* ordered In0.5Ga0.5S0.5Se0.5 (space group P-6m2): DFT (LDA) mean electron mass 0.10 electron masses
* ScInO3 (space group R3c): DFT-PBE (remark: doubtful) mean electron mass 0.40 electron masses
* MgO8SnTa2 (space group Amm2): mBJ mean electron mass 1.29 electron masses
* Br2CsGeI (space group Amm2): DFT-PBEsol mean electron mass 0.08 electron masses